Formula; Space group; System; Theory; Result
MgCoZn11; P-1; -; HISS; density of states within about 0.4 eV of the Fermi level 0.244 states/eV per atom
SrMg11Ni; P-1; neutral nickel self-interstitial, cell size N_atoms = 26; r2SCAN; density of states within about 0.4 eV of the Fermi level 0.462 states/eV per atom
Ba3Zr2TaO9; P-3m1; neutral zirconium on the barium site (site 2 of 2), cell size N_atoms = 30; PBEsol; density of states within about 0.4 eV of the Fermi level 0.270 states/eV per atom
TaWGe2Si2; P4/mmm; neutral germanium vacancy, cell size N_atoms = 24; HSE06; density of states within about 0.4 eV of the Fermi level 0.324 states/eV per atom
PbCuTe2; P4/nmm; -; OFR2; density of states within about 0.4 eV of the Fermi level 0.243 states/eV per atom
Ir2CoGa4; R-3m; neutral Ir-on-Ga antisite (11-fold site), 28-atom cell; PBEsol; density of states within about 0.4 eV of the Fermi level 0.606 states/eV per atom
Ir5Rh4Co; P4/mmm; silver at the iridium position (site 2 of 3), dopant: Ag, 10%; r2SCAN; "density of states within about 0.4 eV of the Fermi level 1.090 states/eV per atom; spin polarisation near the Fermi level -4.44 %; net spin moment of the cell 5.462 μB; largest spin moment on one atom 2.067 μB"
Hf3SiC; Cmcm; neutral Si vacancy, 30-atom cell; PBEsol; density of states within about 0.4 eV of the Fermi level 0.595 states/eV per atom